Simulation summary

Calculations on tetragonal NiCoSi4 (101) [P4/mmm, #123] (slab thickness = 6.2 Å) with revPBE (remark: doubtful: the k-mesh, or the interpolation on it, may be too coarse) yield a density of states within about 0.2 eV of the Fermi level of 0.222 states/eV per atom.